First-principles data

Task: estimate the hybrid DFT (HSE06) result for MgPbBi2 in P4/mmm (remark: doubtful: it includes the strain energy of another functional's geometry).
Answer: formation energy per atom -0.02 eV atom⁻¹

Task: estimate the WC result for cubic LAO.
Answer: calculated E_g 3.46 eV
As measured, LaAlO3 (amorphous) has a band gap of 5.6 eV.

Q: What does r²SCAN+rVV10 give for B11 TiAu in P4/nmm?
A: The density of states within about 0.4 eV of the Fermi energy is 0.533 states/eV per atom.

Task: estimate the DFT-LDA result for VNiGe in P-6m2.
Answer: mean atomic volume 12.1 A^3/atom